crystal; symmetry; system; theory; remark; result
Si-N bond-breaking reaction in wet etching of silicon nitride by aqueous F⁻ (cluster model Si(OH)3-NH2); -; 6 further explicit waters, etchant at 1 mol/L, associative path; PBE0-D3(BJ)/SMD//B3LYP-D4; this method missed its lab check; "free energy of the pre-reaction complex with respect to the isolated reactants at 25 °C 4.4 kJ mol⁻¹; free energy of the Si–F bond-forming transition state TS1 relative to the isolated reactants at 25 °C 37.9 kJ mol⁻¹; G_rel of the intermediate (adduct, 25 °C, separated reactants as reference) 2.9 kJ mol⁻¹; Gibbs free energy change ΔG on going from the separated reactants to the second TS (Si–N scission) at 25 °C 8.2 kJ mol⁻¹; Gibbs free energy change from the separated reactants to the product complex at 25 °C -36.6 kJ mol⁻¹"
amorphous mixed oxide of indium, gallium and zinc in the atomic proportions 3:1:1; -; "O atom (bonded to 2 In and 1 Ga; 3.24 Å from the defect) at an O vacancy (charge 0; the missing O was bonded to 4 In; nearest metals In at 1.8 Å, In at 2.1 Å, In at 2.4 Å, In at 2.6 Å and In at 3.8 Å)"; r2SCAN; "such values missed their lab check; a learned potential made the glass"; "electric quadrupole coupling constant C_Q of the O-17 nucleus 4.46 MHz; electric field gradient asymmetry parameter 0.72"
a-Ga-Zn-O (cation ratio Ga:Zn = 2:1); -; Ga atom (bonded to 5 O at 1.85 to 1.98 Å), defect-free, quenched sample 5; r2SCAN with semicore states; "such values missed their lab check; a learned potential made the glass"; C_Q(⁷¹Ga) 30.4 MHz
second transition state in the aqueous oxidation of the Si-Si bond of SiH2(SiH3)-SiH3 (a cluster model of silicon) by HO2⁻; -; "no further explicit waters, etchant at 1 mol/L, multistep oxidation; at this point: Si-O forms and Si-O breaks"; B3LYP-D4/C-PCM; -; "interatomic distance r(Si-Si) for the bond to the departing group 2.323 Å; imaginary frequency magnitude 52 cm⁻¹; r(Si–O, forming) 2.610 Å; ∠(incoming group···central atom–leaving group) 62 °"
amorphous InGaZnO4; -; "O atom (bonded to 3 In, 1 Ga and 1 Zn; 2.48 Å from the defect) at an O vacancy with one H 2.3 Å away (charge +1; as H on metal; the missing O was bonded to 1 In, 1 Ga and 2 Zn; the metals nearest to the vacant site are Ga at 2.0 Å, Zn at 2.2 Å, Zn at 2.4 Å, In at 3.0 Å and Ga at 3.1 Å)"; HSE06 on r2SCAN geometries; "such values missed their lab check; a learned potential made the glass"; electric quadrupole coupling constant C_Q of the O-17 nucleus 2.36 MHz
clean InAs(110); -; "etch step *In + *AsH2 + HF(g) → *In-F + AsH3(g) (HF turning AsH2 into AsH3; once the site has reacted with 2 HF), 1.57 nm² cell"; r2SCAN+rVV10; the saddle covers only a later part of the step; dipole change Δμ per cell along the outward surface normal (TS minus starting surface) 0.11 e Å
clean RuAl(110); -; ordered monolayer of the thiol C8H18S (R-SH → RS* + ½ H2, R = octyl), 3.99 molecules per nm², 1 per cell; rev-vdW-DF2; "not checked against measurements; r2SCAN+rVV10's magnetism here may be an artefact"; "energy of reaction per attached molecule starting from the unfunctionalised substrate and the gas (negative if downhill) -2.78 eV; SAM formation energy per area vs the unfunctionalized surface and gas-phase precursor (favorable when negative) -11.1 eV/nm²; surface work function prior to functionalisation 4.96 eV"
cleavage of the Si–Si bond in the Si cluster model SiH(SiH3)2-SiH3 by aqueous OH⁻; -; 6 further explicit waters, etchant at 1 mol/L, associative path; PBE0-D3(BJ)/SMD//B3LYP-D4; this method missed its lab check; Gibbs free energy change from the separated reactants to the product complex at 25 °C -40.0 kJ mol⁻¹
low-cristobalite SiO2(101) (single-silanol coverage: 4.9 nm⁻²); -; "band of the wag of OH2 bonded to Mg (mixed with the rock of OH2 bonded to Mg; skeletal bend at Si bonded to four O; one mode per cell) at the reacting site before the step Mg-O-H* + Hf(NMe2)4 → Mg-O-Hf(NMe2)3* + HNMe2 (earlier: MgCp2 binds at O-H and loses Cp as CpH, then H2O replaces the grafted group's Cp with OH, releasing CpH), 1.6 nm² cell"; PBEsol; "not checked against measurements; other bonds also changed, which the equation doesn't show"; infrared intensity I_⊥ (per cell, field perpendicular to the surface plane) 45 km/mol
α-AlF3(01-12) with one extra AlF3 formula unit; -; ligand transfer F* + Al(NMe2)3 → NMe2* + AlF(NMe2)2, which hands NMe2 to the added Al atom (originally bonded to 5 F), 1.92 nm² cell; RPBE//r2SCAN+rVV10; not checked against measurements; "adsorption energy before reaction (negative if bound) -0.44 eV; energy of the separated products relative to the separated reactants, in the most stable surface configuration found -0.35 eV"
orthorhombic antipolar HfO2 (space group No. 61, Pbca) containing beryllium on 3.12% of its cation sites and charge-balancing oxygen vacancies on 1.56% of its O sites; -; clamped to the polar phase's (001) plane at -2% biaxial strain, in its own lowest orientation, one quasi-random Hf31BeO63 cell; r2SCAN+rVV10; -; "mean net Bader charge of Be 1.76 e; mean net Bader charge of Hf 2.73 e; mean net Bader charge of O -1.37 e"
pristine GaN(10-10); -; "Cl atom (in CH3AlCl; bonded to Al, and to Ga of the surface) of reacted AlMe2Cl (split into CH3AlCl (on Ga and N) and CH3 (on Ga)), coverage 1.01 per nm²"; r2SCAN on r2SCAN+rVV10 geometries; other products may be lower; "ground-state Bader charge of Cl -0.75 e; Bader charge on Cl in the core-hole state, including the charge of the hole -0.02 e; Bader electrons gained by the adsorbate upon core-hole creation (overestimates the charge transfer) 0.22"
cubic Y2O3; Ia-3; Ge on Y's site next to Hf on Y's site, charge -1, spin 1/2, on the Y site with 6 O at a mean 2.28 Å and the Y site with 6 O at a mean 2.28 Å, about C1 symmetry, nucleus: Ge with 2 O at 1.91 to 1.95 Å, part of the defect and with the most spin; HSE06; the isotropic part lacks core polarization; "⁷³Ge Fermi contact hyperfine interaction -51.9 MHz; ⁷³Ge anisotropic hf coupling A_aniso (A∥ = A_iso + 2A_aniso) -29.1 MHz"
clean 4H-SiC (11-20); -; "Cl atom (in Cl3Si; bonded to Si, and to Si of the surface) of reacted SiCl4 (split into Cl3Si (on C and Si) and Cl (on Si)), coverage 0.93 per nm²"; r2SCAN on r2SCAN+rVV10 geometries; other products may be lower; "ground-state Bader charge of Cl -0.76 e; Bader charge on Cl in the core-hole state, including the charge of the hole -0.08 e; Bader electrons gained by the adsorbate upon core-hole creation (overestimates the charge transfer) 0.26"
Zn+W co-substituted rocksalt GaN (cation-site fractions: 37.5% Zn, 12.5% W); -; stress-free, one quasi-random Ga24Zn18W6N48 cell; HSE06 on r2SCAN+rVV10 geometries; "the same calculation in r2SCAN+rVV10 missed its lab check; a structure has almost no gap, so the k-mesh may be too coarse"; energy above the wurtzite phase 498.6 meV per formula unit
WSi2 (tungsten disilicide); I4/mmm; migration of the P interstitial, on the way P takes a site of Si and pushes that atom out, at the highest saddle for diffusion in three dimensions, P next to 2 Si and 3 W; r2SCAN; -; "minimum P-Si distance 2.04 Å; minimum P-W distance 2.14 Å; distance between the P atom and the closest Si site of the perfect lattice 1.48 Å; jump length λ of the phosphorus atom 2.10 Å"
Aurivillius-phase strontium bismuth tantalate; Cmc2_1; Mn interstitial; r2SCAN with HSE06 band edges; "a lower state may be missing; the carriers may be the host's own; a charge may not be stable; a further charge may be stable"; upper limit of the stable charge-state range 7 e
h-boron nitride; -; C–Si defect pair (C(N)–Si(B)), at the measured lattice, charge +1, spin 1/2, about Cs symmetry, nucleus: C with 2 B at 1.51 Å and 1 Si at 1.74 Å, part of the defect and with the most spin; r2SCAN on HSE06 geometries; in a test radical the isotropic part was over 25% off the all-electron value; "A_iso(¹³C) 80.6 MHz; dipolar ¹³C hyperfine coupling constant T (A∥ = a_iso + 2T) 59.7 MHz"
loss of the CH3N(CH3)CH2CHN(CH3)CH3 ligand from Ni(CH3N(CH3)CH2CHN(CH3)CH3)* to give Ni* + CH3N(CH3)CH2CHN(CH3)CH3* on the Al termination of NiAl(100); -; -; harmonic transition-state theory on optB88-vdW//rev-vdW-DF2; the same calculation in rev-vdW-DF2 missed its lab check on barriers; "log10 of the forward rate coefficient in s⁻¹ at 200 °C 0.3; log10 of the forward rate coefficient in s⁻¹ at 300 °C 2.5; log10 of the forward rate coefficient in s⁻¹ at 400 °C 4.0; log10 of the reverse rate constant in s⁻¹ at 300 °C, per site at unit coverages 2.8"
a-In-Ga-O (cation ratio In:Ga = 1:1); -; "In atom (bonded to 5 O; to 4 O without the defect; 2.58 Å from the defect) at interstitial H (charge -1; as a hydroxyl; nearest metals Ga at 2.3 Å, Ga at 2.5 Å, In at 2.6 Å, Ga at 2.6 Å and In at 2.9 Å)"; LAK on r2SCAN geometries; "such values missed their lab check, which had only other elements; a learned potential made the glass; metals trap two of the electrons, and in HSE06 such forms are almost never as stable as charge +1; includes a lasting rearrangement of the glass"; C_Q(¹¹⁵In) 230 MHz
alpha-Al2O3; R-3c; Y on Al's site next to interstitial H, charge +1, atom: O with 1 H at 0.99 Å, 3 Al at 1.93 to 2.19 Å and 1 Y at 2.40 Å, 1.0 Å from the defect; r2SCAN ΔSCF; such values missed their lab check; "E_B(O 1s) − E_B(O 1s, perfect crystal) 2.36 eV; O 1s initial-state CLS vs. defect-free bulk 2.25 eV; final-state contribution to the O 1s core-level shift relative to the perfect crystal 0.11 eV"
N(CH3)2 adsorbed on Si-terminated NbSi2(10-12) precovered with 5.9 C per nm²; -; 1.53 nm² cell; r2SCAN+rVV10//rev-vdW-DF2; "the same calculation in rev-vdW-DF2 missed its lab check on clean surfaces; the surface itself rearranges; the layer rearranges into a lower form than its reference; the search may have missed a lower arrangement of the layer; the layer is metastable"; "formation energy relative to CH4(g), NH3(g) and H2(g) 1.44 eV; ΔΔE_ads vs. clean surface (positive = weaker binding) 0.75 eV"
rhombohedral lanthanum aluminate; R-3c; Mg–vacancy defect pair (Mg(Al)–V(O)), charge -1; r2SCAN; such values missed their lab check; "O 1s core-electron binding energy shift ΔCEBE referenced to defect-free bulk (initial-state model, mean of 4 atoms at a distance of 2.2 Å from the defect centre) -0.37 eV; initial-state O 1s core-level shift ΔE_B with respect to the perfect crystal for the atom at 2.9 Å from the defect centre -0.43 eV; O 1s core-electron binding energy shift ΔCEBE referenced to defect-free bulk (initial-state model, mean of 2 atoms at a distance of 3.3 Å from the defect centre) 0.01 eV; O 1s core-electron binding energy shift ΔCEBE referenced to defect-free bulk (initial-state model, mean of 2 atoms at a distance of 3.5 Å from the defect centre) 0.06 eV"
one Zr atom replacing an Si atom in the topmost plane of the tetragonal MoSi2(110) surface terminated by both Mo and Si; -; -; rev-vdW-DF2; this method missed its lab check on pure metals; "substitution energy E_sub (Zr on the Si site, elemental solid reference states) -0.12 eV; E_seg (vs. equivalent site 4.5 Å deep, negative when this site is preferred) -1.92 eV"
o-hafnium oxide; Pca2_1; Ti–vacancy defect pair (Ti(Hf)–V(O)), charge -1, spin 1/2, on the O site with 4 Hf at a mean 2.18 Å, about C1 symmetry, nucleus: Hf with 6 O at 2.04 to 2.21 Å, 3.35 Å from the atom with the most spin; HSE06; "hardly checked against measurements for such a metal; the electron may be partly the host's own; the isotropic part lacks core polarization"; "¹⁷⁷Hf principal hyperfine coupling constant (smallest in magnitude) -2.40 MHz; intermediate-magnitude principal value of the ¹⁷⁷Hf hyperfine tensor -4.19 MHz; principal component of A(¹⁷⁷Hf) with the largest absolute value -5.16 MHz"
AlN (aluminum nitride); -; Au atom occupying an Al lattice site, charge -1, spin 1/2, about C3v symmetry; DD-PBE0 on HSE06 geometries; -; "sum of Al atomic spin populations 0.02 electrons; sum of Au atomic spin populations 0.40 electrons; sum of N atomic spin populations 0.58 electrons"
RuO4 adsorbed on bare Si0.5Ge0.5(100), with buckled dimers (p(2×2)); -; coverage 0.82 per nm², intact; r2SCAN+rVV10; "not fully relaxed; partly dissociated, with a bond stretched by over 18%; the gap nearly closes, so it's sensitive to the cell and method; one random arrangement of the alloy; at best metastable, as a reacted form is lower in r2SCAN+rVV10"; "surface deformation energy 1.27 eV; ΔE_def of the adsorbate 8.19 eV; interaction energy of the strained adsorbate and surface in the distortion/interaction analysis -15.58 eV; nonlocal dispersion contribution to the adsorption energy -0.34 eV; ΔZPVE upon adsorption 0.01 eV; top harmonic vibrational wavenumber of the adsorbate 866 cm⁻¹"
amorphous In-Ga-Zn oxide (In:Ga:Zn = 5:1:6); -; "In atom (neighbours O at 2.04, 2.14, 2.15 and 2.23 Å; H at 1.81 Å; nearest metal Zn at 3.10 Å; 1.81 Å from the defect) at an O vacancy holding one H (charge -1; as H on metal; the missing O was bonded to 3 In and 1 Ga; nearest metals In at 2.2 Å, In at 2.6 Å, Ga at 2.7 Å, In at 2.8 Å and In at 3.3 Å)"; r2SCAN ΔSCF; "not checked against measurements; a learned potential made the glass; it may ionize in a larger cell; metals trap two of the electrons, and in HSE06 such forms are almost never as stable as charge +1; without the cell's charged background, about 0.2 eV higher per unit of positive charge"; In 3d XPS binding energy shift vs. the mean over In atoms in the defect-free film -0.23 eV
Er-doped polar orthorhombic HfO2 (Pca2₁) with Er on 6.25% of cation sites and charge-compensating vacancies on 1.56% of O sites; -; clamped to the polar phase's (001) plane at 0% biaxial strain, in its own lowest orientation, one quasi-random Hf30Er2O63 cell; r2SCAN; not checked against measurements; total energy difference with respect to the Pca2_1 ferroelectric film 0.0 meV per formula unit
BiSbTe3; P2/m; Sc atom occupying a Bi lattice site, an ordered alloy; r2SCAN+rVV10; -; Bader charge of the Sc atom in charge state 0 1.68 e
a-In-Ga-O (cation ratio In:Ga = 1:5); -; "O atom (neighbours Ga at 1.87 Å (which has 4 O), Ga at 1.93 Å (4 O), Ga at 1.95 Å (5 O); 2.26 Å from the defect) at an O vacancy (charge 0; the missing O was bonded to 1 In and 2 Ga; nearest metals Ga at 1.6 Å, Ga at 2.1 Å, In at 2.2 Å, Ga at 3.0 Å and Ga at 3.3 Å)"; r2SCAN; "such values missed their lab check; a learned potential made the glass"; "electric quadrupole coupling constant C_Q of the O-17 nucleus 5.59 MHz; electric field gradient asymmetry parameter 0.52"
Au (gold); Fm-3m; C–vacancy complex, vacancies in equilibrium, under 1 bar each of CH4 and H2, if no compound forms; RPBE on rescaled r2SCAN geometries; not checked against measurements; "log₁₀ c_eq (dissolved C atoms per host atom, T = 100 °C) -64.4; log₁₀ c_eq (dissolved C atoms per host atom, T = 400 °C) -32.9; log₁₀ c_eq (dissolved C atoms per host atom, T = 800 °C) -18.1"